{"formula": "InGa2AlO6", "sg": "P21/m", "xc": "DFT (r2SCAN)", "theoretical min. direct gap [eV]": 3.01}
{"formula": "tetragonal Ta6RhSe2", "sg": "I4/mmm", "case": "(001) surface plane", "xc": "r2SCAN+rVV10", "surface energy [J m⁻²]": 0.25}